Computed values

With HSE06, we obtain for Ca4Bi2O (I4/mmm) an electronic permittivity of 8.41, a refractive index of 2.90, a birefringence of 0.108, a reflectance below the gap of 0.237 and an electronic polarisability of 31.0 Å³ per formula unit.
With HSE06, we obtain for Rb3Cr(OH)6 (R-3c) an electronic permittivity of 2.51, a refractive index of 1.58, a birefringence of 0.034, a reflectance below the gap of 0.051 and an electronic polarisability of 16.2 Å³ per formula unit.